Computed values

Dissolved K in ZrSi2 [Cmcm] (rich limits set by the pure elements or spontaneous vacancies, ignoring other compounds) was studied in DFT-r2SCAN (remark: this method missed its lab check), where its equilibrium activation energy of diffusion by Si vacancies, from its most stable site (Zr-rich) equals 0.87 eV and its equilibrium activation energy of diffusion by Si vacancies, from its most stable site (Si-rich) equals 2.67 eV.
Within PBEsol on r2SCAN geometries, dissolved Mo in RuSi [Pm-3m] (rich limits set by the pure elements or spontaneous vacancies, ignoring other compounds) (remark: the same calculation in r2SCAN missed its lab check; this route is in doubt) is found to have an equilibrium activation energy of diffusion by Si vacancies, from its most stable site (Ru-rich) of 4.77 eV and an equilibrium activation energy of diffusion by Si vacancies, from its most stable site (Si-rich) of 7.53 eV.
Within PBEsol on r2SCAN geometries, Pd impurity in cubic nickel disilicide [No. 225] (rich limits set by the pure elements or spontaneous vacancies, ignoring other compounds) (remark: the same calculation in r2SCAN missed its lab check; may not be converged with the cell's size; this route is in doubt) is found to have an equilibrium activation energy of diffusion by Si vacancies, from its most stable site (Ni-rich) of 2.03 eV and an equilibrium activation energy of diffusion by Si vacancies, from its most stable site (Si-rich) of 2.70 eV.
Within DFT-r2SCAN, Ga impurity in orthorhombic iridium monosilicide [No. 62] (rich limits set by the pure elements or spontaneous vacancies, ignoring other compounds) (remark: this method missed its lab check) is found to have an equilibrium activation energy of diffusion by Si vacancies, from its most stable site (Ir-rich) of 3.07 eV and an equilibrium activation energy of diffusion by Si vacancies, from its most stable site (Si-rich) of 5.62 eV.